DFT results

CdMnTe2 in No. 156
functional: LDA
remark: not the ground state
magnetic moment: 1.2 μB per atom

Ba2NiVO6 in No. 123
functional: CHGNet 0.3.0 (machine-learned potential)
volume: 13 Å³ per atom